Simulation summary

We ran SOGGA11 on tetragonal V5B2Ge [#140] and found that its density of states within about 0.4 eV of the Fermi level is 0.487 states/eV per atom.
We ran DFT (r2SCAN) on monoclinic BaPb2Zr3O9 [#5] (remark: doubtful) and found that its mean electron effective mass is 0.70 electron masses.
We ran DFT (PBEsol) on a (100) thin film of Ba2SrS3 (thickness ≈ 11 Å, indexed as {110} in the underlying cubic cell, Pb substituted for the outermost Ba) and found that its ionization potential is 4.79 eV.
When monoclinic RuPS [#14] is calculated with SevenNet-l3i5 (machine-learned potential), the volume is 15.2 Å³ per atom.